DFT results

Within GLLB-SC, Ta₂LiKO₆ (R3, rhombohedral) is found to have a mean electron effective mass of 0.76 electron masses.
Within LDA, SnHfO₄ (Pmma, orthorhombic) ((100) biaxial strain, ε = -4.5%) is found to have a mean electron effective mass of 0.77 electron masses.
cubic trilithium bismuthide (Fm3̄m, cubic) ((001) biaxial strain, ε = +1.2%) was studied in GGA-PBE, where its mean electron effective mass equals 0.36 electron masses.
GeSiO4 (F-43m) was studied in GGA-PBEsol, where its mean electron effective mass equals 0.49 electron masses.